In experiments on ZnS (P63mc), the density is 4.09 g/cm³ (wurtzite 2H, X-ray density). In experiments on ZnS (zinc blende, F-43m), the cohesive energy is 609 kJ/mol. r2SCAN+rVV10 predicts that wurtzite ZnS (P63mc) has a mass density of 4.18 g/cm³, a decomposition energy (negative if stable) of -568 meV per atom and a cohesive energy (E_coh) of 3.35 eV/atom.
r2SCAN meta-GGA gives PtSSi (No. 61) a mass density of 8.50 g/cm³ and a cohesive energy (E_coh) of 5.26 eV/atom.
r2SCAN meta-GGA gives Pd2GaSb (Pmn21) a mass density of 9.40 g/cm³, a cohesive energy (E_coh) of 3.90 eV/atom and a total DOS at the Fermi energy of 0.266 per eV per atom.
rev-vdW-DF2 predicts that Br₂CaGa₂Se₂ (No. 156) has a mass density of 4.25 g/cm³ and a decomposition energy (negative if stable) of 33 meV per atom.
r2SCAN+D4 predicts that tellurium(II) chloride (No. 34) has a mass density of 3.68 g/cm³ and a decomposition energy (negative if stable) of 199 meV per atom.
GGA-PBEsol predicts that Ca₂H₄Ir (No. 139) has a mass density of 5.15 g/cm³ and a total DOS at the Fermi energy of 0.31 per eV per atom.
When Ge2P2Se6 (amorphous) is measured, the density is 3.9 g/cm³ (glass). r2SCAN+rVV10 gives Ge₂P₂Se₆ (No. 7) a mass density of 4.44 g/cm³, a decomposition energy (negative if stable) of 50 meV per atom and a cohesive energy (E_coh) of 3.31 eV/atom.
r2SCAN+rVV10 gives ordered PdTe₁.₅Se₁.₅ (No. 166) a mass density of 7.64 g/cm³, a cohesive energy (E_coh) of 3.19 eV/atom and a total DOS at the Fermi energy of 0.557 per eV per atom.
r2SCAN+rVV10 predicts that Be₂Br₂I₄Zn (No. 122) has a mass density of 4.47 g/cm³, a decomposition energy (negative if stable) of 21 meV per atom and a cohesive energy (E_coh) of 2.82 eV/atom.
In the lab, PbTeO3 (plumbotellurite) shows a density of 7.16 g/cm³ (X-ray). r2SCAN meta-GGA gives lead(II) tellurite (No. 14) a mass density of 6.94 g/cm³, a decomposition energy (negative if stable) of 35 meV per atom and a cohesive energy (E_coh) of 3.90 eV/atom.
r2SCAN meta-GGA gives H₃LaRh (No. 63) a mass density of 6.93 g/cm³, a decomposition energy (negative if stable) of 0 meV per atom, a cohesive energy (E_coh) of 3.91 eV/atom and a total DOS at the Fermi energy of 0.10 per eV per atom.
r2SCAN meta-GGA gives As₇Re₃ (No. 229) a mass density of 10.58 g/cm³, a decomposition energy (negative if stable) of 29 meV per atom, a cohesive energy (E_coh) of 4.35 eV/atom and a total DOS at the Fermi energy of 0.59 per eV per atom.
r2SCAN meta-GGA gives K2TeS2 (Cmc21) a mass density of 3.02 g/cm³, a decomposition energy (negative if stable) of -12 meV per atom and a cohesive energy (E_coh) of 2.95 eV/atom.
r2SCAN meta-GGA predicts that Ni₂ScZr₃ (No. 42) has a mass density of 6.60 g/cm³, a decomposition energy (negative if stable) of 59 meV per atom, a cohesive energy (E_coh) of 5.34 eV/atom and a total DOS at the Fermi energy of 1.12 per eV per atom.
r2SCAN+rVV10 gives Pt₂SbTe₂ (No. 160) a mass density of 10.57 g/cm³, a decomposition energy (negative if stable) of 51 meV per atom, a cohesive energy (E_coh) of 4.40 eV/atom and a total DOS at the Fermi energy of 0.35 per eV per atom.
r2SCAN meta-GGA predicts that Al₂BaH₂ (No. 164) has a mass density of 3.43 g/cm³, a decomposition energy (negative if stable) of -5 meV per atom, a cohesive energy (E_coh) of 3.21 eV/atom and a total DOS at the Fermi energy of 0.05 per eV per atom.